Calculated properties

HfMg$_{7}$Pr$_{24}$ [P4/mmm, tetragonal] by DFT (r2SCAN) => formation energy 0.00 eV/atom
AlMnFe$_{2}$ [I4/mmm, tetragonal] by DFT (r2SCAN) => formation energy -0.10 eV/atom
AlCuTa [Amm2, orthorhombic] by DFT (r2SCAN) => formation energy -0.29 eV/atom
Th3N4 [R-3m] by DFT (r2SCAN) => formation energy -1.84 eV/atom; vs measured: formation enthalpy = -1298 kJ/mol (298 K)
Be$_{8}$Si$_{8}$BSb$_{15}$ [C2, monoclinic] by DFT (PBEsol) => formation energy 0.15 eV/atom
α-WC by r²SCAN+rVV10 => formation energy -0.21 eV/atom; vs measured: formation enthalpy = -9.67 kcal/mol, or -0.21 eV/atom (α, 298.15 K)
Ni$_{2}$MgO$_{3}$ [Immm, orthorhombic] by r²SCAN+U => formation energy -1.85 eV/atom
InGeTe [R$\bar{3}$m, rhombohedral] by r²SCAN+rVV10 => formation energy -0.26 eV/atom
CuTe$_{2}$I [P2$_{1}$/c, monoclinic] by r²SCAN+rVV10 => formation energy -0.14 eV/atom
In$_{2}$Pt$_{2}$Sc [Pmmn, orthorhombic] by DFT (r2SCAN) => formation energy -0.89 eV/atom
Cd$_{5}$Au$_{3}$Sr$_{2}$ [Cmc2$_{1}$, orthorhombic] by r²SCAN+rVV10 => formation energy -0.46 eV/atom
CrOF [Pmmn, orthorhombic] by r²SCAN+rVV10 => formation energy -2.73 eV/atom